First-principles data

trigonal GaIn₃Te₂Se₂ in P3m1, trigonal, neutral Va(Se) defect (next to 3 In), 32-site supercell / PBE+D3(BJ) / mean outward shift of the defect site's first shell of neighbours -0.257 Å / largest shift of a host atom 0.258 Å
rhombohedral ordered SnS₁.₇₅Se₀.₂₅ in R3m, rhombohedral, neutral Va(S) defect (site 3 of 3), 24-site supercell / PBE / mean outward shift of the defect site's first shell of neighbours 0.067 Å / largest shift of a host atom 0.607 Å
orthorhombic AlRe₂B₂ in Cmmm, orthorhombic, neutral Va(Al) defect, 25-site supercell / LDA / mean outward shift of the defect site's first shell of neighbours -0.013 Å / largest shift of a host atom 0.093 Å
trigonal ordered Si₀.₅Ge₀.₅ in P3m1, trigonal, neutral Va(Si) defect (site 1 of 3), +1.5% equibiaxial strain in (0001) ∥ cubic {111}, supercell size: 24 atoms / PBEsol / mean outward shift of the defect site's first shell of neighbours -0.137 Å / largest shift of a host atom 0.434 Å